First-principles data

compound & method & remark & n-type barrier height [eV] & p-type barrier height [eV] \\
\hline
orthorhombic Pt$_3$Ge$_2$(100)/orthorhombic MgGeN$_2$(100) Schottky contact & r2SCAN+rVV10 with HSE06 band edges & this method failed a lab check: a barrier's change between two metals on one substrate & 2.27 & 1.90 \\
Mo(110) contact to ML SnS$_2$ & r2SCAN+rVV10 with HSE06 band edges & the sheet didn't stay whole; this method failed a lab check: a barrier's change between two contacts, against spectra & 0.934 & 1.53 \\
orthorhombic Zr$_2$Se(010)/tetragonal YVO$_4$(100) Schottky contact & r2SCAN+rVV10 with HSE06 band edges & this method failed a lab check: a barrier's change between two metals on one substrate & 0.257 & 4.20 \\
Cu$_3$Au(111) contact to ML InSe & r2SCAN+rVV10 with HSE06 band edges & this method failed a lab check: a barrier's change between two contacts, against spectra & 0.288 & 2.12 \\